*CH3C(O)2CHC(CH3)O + *O → *CH3C(O)2CHC(CH2)O + *OH on Ru(10-15); harmonic transition-state theory on rev-vdW-DF2 (remark: this method missed its lab check on barriers); log10 of the forward rate constant in s⁻¹ (200 °C, per site at unit coverages) 0.6; log10 of the forward rate constant in s⁻¹ (300 °C, per site at unit coverages) 2.7; log10 of the forward rate constant in s⁻¹ (400 °C, per site at unit coverages) 4.1; log10 of the backward rate constant in s⁻¹ (300 °C, per site at unit coverages) 0.3
adsorbate reaction NH* + O* ⟶ OH* + N* on the (111) surface of molybdenum; harmonic transition-state theory on r²SCAN+rVV10//rev-vdW-DF2 (remark: the same calculation in rev-vdW-DF2 missed its lab check on barriers); log10 of the forward rate constant in s⁻¹ (200 °C, per site at unit coverages) 7.6; log10 of the forward rate constant in s⁻¹ (300 °C, per site at unit coverages) 8.5; log10 of the forward rate constant in s⁻¹ (400 °C, per site at unit coverages) 9.2; log10 of the backward rate constant in s⁻¹ (300 °C, per site at unit coverages) 10.1